First-principles data

RPBE run on Co diffusion along the Σ5(210)[001] symmetric tilt GB in bcc Nb (remark: the same calculation in r2SCAN missed its lab check) finished: relative energy of substitutional Co, referenced to the most stable Co state there = 0.24 eV, energy difference between the substitutional Co–vacancy pair on Nb sites and the most stable state of Co there = 0.86 eV, relative energy of the Co interstitial or interstitialcy, referenced to the most stable Co state there = 0.00 eV